Computed values

At the optB86b-vdW on r2SCAN geometries level, chromium diffusion by exchange with a vacancy in IrAl in Pm-3m (replacing iridium, with an iridium-site vacancy as its partner) (remark: the same calculation in r2SCAN missed its lab check; an upper bound) shows an extrinsic diffusion activation energy (fixed vacancy concentration) of 4.69 eV.
According to RPBE on r2SCAN geometries, indium diffusion by exchange with a vacancy in TiSi in Pnma (replacing silicon, paired with a silicon vacancy, with b < c < a) (remark: the same calculation in r2SCAN missed its lab check) has an extrinsic diffusion activation energy (fixed vacancy concentration) of 2.78 eV.
At the DFT-r2SCAN level, magnesium diffusion by exchange with a vacancy in Ti3SiC2 in P63/mmc (replacing silicon, with a silicon-site vacancy as its partner) (remark: this method missed its lab check) shows an extrinsic diffusion activation energy (fixed vacancy concentration) of 1.23 eV.
According to optB86b-vdW on r2SCAN geometries, yttrium diffusion by exchange with a vacancy in HfC in Fm-3m (replacing hafnium, with a hafnium-site vacancy as its partner) (remark: the same calculation in r2SCAN missed its lab check; a lower path may be missing) has an extrinsic diffusion activation energy (fixed vacancy concentration) of 4.31 eV.
At the PBEsol on r2SCAN geometries level, bismuth diffusion by exchange with a vacancy in ZrB2 in P6/mmm (replacing zirconium, with a zirconium-site vacancy as its partner) (remark: the same calculation in r2SCAN missed its lab check; may not be converged with the cell's size; an upper bound) shows an extrinsic diffusion activation energy (fixed vacancy concentration) of 4.98 eV.
According to optB86b-vdW on r2SCAN geometries, In migration by the vacancy mechanism in VN in P-6m2 (on V's site, paired with a vacancy of V) (remark: the same calculation in r2SCAN missed its lab check; a structure wasn't relaxed in its final electronic state) has an extrinsic diffusion activation energy (fixed vacancy concentration) of 1.94 eV.
At the DFT-r2SCAN level, Re migration by the vacancy mechanism in Ta2AlC in P63/mmc (on Al's site, paired with a vacancy of Al) (remark: this method missed its lab check) shows an extrinsic diffusion activation energy (fixed vacancy concentration) of 1.39 eV.
At the PBEsol on r2SCAN geometries level, silicon diffusion by exchange with a vacancy in Mo3Al in Pm-3n (starting from an Si_Mo–V_Mo pair, whose minimum-energy arrangement puts Si on the Al sublattice) (remark: the same calculation in r2SCAN missed its lab check; an upper bound) shows an extrinsic diffusion activation energy (fixed vacancy concentration) of 1.66 eV.
At the DFT-r2SCAN level, bismuth diffusion by exchange with a vacancy in V2N in P-31m (replacing vanadium, with a vanadium-site vacancy as its partner) (remark: this method missed its lab check) shows an extrinsic diffusion activation energy (fixed vacancy concentration) of 0.60 eV.
According to DFT-r2SCAN, osmium diffusion by exchange with a vacancy in Ru2Al3 in I4/mmm (replacing ruthenium, with a ruthenium-site vacancy as its partner) (remark: this method missed its lab check; an upper bound) has an extrinsic diffusion activation energy (fixed vacancy concentration) of 3.30 eV.
At the PBEsol on r2SCAN geometries level, beryllium diffusion by exchange with a vacancy in NbN in P-6m2 (replacing nitrogen, with a nitrogen-site vacancy as its partner) (remark: the same calculation in r2SCAN missed its lab check) shows an extrinsic diffusion activation energy (fixed vacancy concentration) of 2.61 eV.
According to RPBE on r2SCAN geometries, tantalum diffusion by exchange with a vacancy in V2AlC in P63/mmc (replacing aluminum, with an aluminum-site vacancy as its partner) (remark: the same calculation in r2SCAN missed its lab check) has an extrinsic diffusion activation energy (fixed vacancy concentration) of 1.18 eV.